Calculated properties

Within HSE, SrGe4O9 (space group P321, no. 150) (remark: without LO-TO splitting) is found to have a top zone-centre optical mode of 936 cm⁻¹.
hcp Ir was studied in r²SCAN, where its area-weighted mean surface energy from the Wulff construction equals 2.54 J/m2, its proportion of the equilibrium particle surface occupied by the dominant facet type equals 32 %, its flatness of the Wulff polyhedron equals 1, its degree of elongation of the equilibrium particle shape equals 1.02, its sphericity Ψ of the equilibrium particle shape equals 0.95 and its formation energy of a 5-nanometer particle equals 0.375 eV per atom.
Within r2SCAN, against HSE06's band edges, a H interstitial defect (H_i) in Ag2ZnSiTe4 (space group I-4, no. 82) is found to have a donor depth below E_c of 0.88 eV, an acceptor energy level E_A measured from the top of the valence band of 0.63 eV, a deepest defect transition level, from the nearer of the VBM and CBM of 0.63 eV and an E_f(H_i⁺, E_F = E_VBM) of 1.12 eV.
Within r²SCAN, the (112) surface of ScPdSi (space group Pnma) is found to have an E_surf of 1.60 J/m2.
Within HSE, Ag4SiO4 (space group P42/n, no. 86) is found to have a calculated bandgap energy of 1.86 eV.
CaTeO4 (space group P2/c, no. 13) was studied in a fit to the RPA's screening (on r2SCAN's bands), where its screening wavenumber equals 1.41 Å⁻¹.
The neutral Te vacancy (V_Te) in Mg7Zn2As2Te6 (space group P-4m2, no. 115) (in the tellurium-rich limit) was studied in r2SCAN+rVV10, where its E_f equals 3.53 eV.
Within r²SCAN, Co3Ir (space group P-1, no. 2) is found to have a bulk modulus K of 247 GPa.
LiAlGeSiN4 (space group I-4, no. 82) was studied in r²SCAN, where its net magnetization equals 0.00 μB/atom.
Within HSE06, as a correction to r2SCAN+rVV10, the (001) Cs2Cu2TiGeO6 surface (space group Cm, no. 8) (remark: a learned potential puts a cut that couldn't be used 0.14 J/m² lower) is found to have an IP (HSE06) of 5.20 eV and a depth of the HSE06 conduction band edge below the vacuum level at the most stable surface of 1.69 eV.
Within r²SCAN, LiNi16Ge15 (space group Pm, no. 6) is found to have a shear modulus of 61 GPa and an elastic modulus of 161 GPa.
KMn2Fe8GaAs4 (space group P4/m, no. 83) was studied in r²SCAN, where its volume per atom equals 15.7 Å³ per atom.
Substitutional Na on the Sr site (Na_Sr) in layered perovskite Sr2TiO4 was studied in r2SCAN, against HSE06's band edges, where its donor depth below E_c equals 2.70 eV, its deepest defect transition level, from the nearer of the VBM and CBM equals 0.82 eV and its acceptor energy level E_A measured from the top of the valence band equals 0.82 eV.
Within r²SCAN, the (010) VCoB3 surface (space group Cmcm, no. 63) (treated as non-magnetic) is found to have an E_surf of 2.73 J/m2.
Within r2SCANh, Ca23HgSb8(BO3)8 (space group P3, no. 143) is found to have a calculated energy gap including spin-orbit interaction of 1.11 eV, a D_calc of 3.63 g/cc and a ΔE vs. competing phases of 13 meV atom⁻¹.
Ba2GeSiN4 (space group Cmc21, no. 36) was studied in r²SCAN, where its shear modulus equals 35 GPa and its elastic modulus equals 93 GPa.